Simulation summary

the Gd-Zn-Ga compound Gd$_9$ZnGa$_2$ [No. 65] was studied in optPBE-vdW, where its electronic DOS in a window of about ±0.4 eV centered on the Fermi energy equals 2.342 states/eV per atom, its spin polarization ratio near the Fermi energy equals -51.31 % and its highest spin moment of any atom equals 6.987 μ_B.